DFT results

We ran HSE06 (partly with r2SCAN force constants) + T-matrix and Boltzmann transport on an interstitial C atom in alpha-Al₂O₃ (1×10²⁰ cm⁻³ of defects in the -2 charge state, neglecting phonon-carrier scattering) (remark: the same calculation in r2SCAN missed its lab check on dopants that give free carriers; the defect's scattering is probably a little low) and found that its κ_lat perpendicular to c at room temperature is 25.9 W/mK and its phonon thermal conductivity parallel to the c-axis at room temperature is 26.9 W/mK.
When the reactant complex of the gas-phase protolysis MoO2F2 + (CH3)3CNH2 → MoO2((CH3)3CNH)F + HF (singlet) is calculated with PW6B95-D3(BJ)//ωB97X-D3(BJ) (remark: not checked against measurements), the enthalpy minus the summed enthalpies of the isolated reactants, all at 298 K is -99.8 kJ/mol.
We ran r2SCAN+rVV10 on rescaled r2SCAN geometries on one He atom captured by the Al monovacancy in cubic AlNi (space group Pm3̄m) (7 Al and 7 Ni around He, one Ni relocated from its own site to the Al sublattice, vacancy creation counted, references He(g) and pure Al) (remark: not checked against measurements) and found that its solution energy without ZPE correction is 4.28 eV and its solution energy including r2SCAN zero-point energy is 4.37 eV.
When one vanadium atom on an unsupported 1T-PtS₂ monolayer with two sulfur vacancies, one on each side, at the closest possible distance is calculated with HSE06+rVV10 on r2SCAN+rVV10 geometries (remark: not checked against measurements; may not be converged; the empty opening is metastable; a trap on the path costs more to leave), the barrier to cross the sheet from its landing position is 0.47 eV.
When the band of the scissor of NH2 bonded to Ga (2 modes per cell) at the reacting site after the step N-H* + HfCl4 → N-HfCl3* + HCl on GaN(10-10), with one NH2 on each top Ga and one H on each top N (1.0 nm² cell) is calculated with DFT (PBEsol) (remark: the product may have lower forms), the harmonic band position averaged over modes with intensities as weights is 1529 cm-1.
We ran HSE06 ΔSCF on r2SCAN+rVV10 geometries on a surface Ti atom (bonded to 5 O, and to O of the adsorbate; 2.7 Å below the adsorbate-free surface's top heavy atom; one of 2 alike) beside intact adsorbed RuO4 on chlorinated rutile TiO2(110), with 2.6 terminal Cl and 2.6 bridging Cl per nm² (surface coverage 0.87 nm⁻²) (remark: its lab check passed, but had no case like this; the substrate's Ti line converged slowly; less sure, as electrons probably drifted into a level that the hole pulls down; less sure for a transition metal in a compound) and found that its ΔE_B(Ti 2p3/2) relative to the substrate line is -0.23 eV.
We ran DFT (PBEsol) on W solute at the fcc Rh Σ3 (112)[11̄0] STGB (boundary loaded with 1.41 solute atoms per nm²) (remark: the same calculation in r2SCAN missed its lab check; the solute's site lies off the boundary plane) and found that its solute segregation energy from its most stable site in bulk Rh to the most favourable segregation site (negative for exothermic segregation) is 0.06 eV.
We ran DD-RSH-CAM on Re on Ti's site in Pb2ZrTiO6 (space group R3m) (remark: this charge state isn't settled) and found that its nearest-neighbour distance d_NN of Re (neighbour: O), charge 0 is 2.01 Å, its Re dopant offset from the lattice site at q = 0 is 0.12 Å, its nearest-neighbour distance d_NN of Re (neighbour: O), charge -1 is 2.00 Å and its Re dopant offset from the lattice site at q = -1 is 0.13 Å.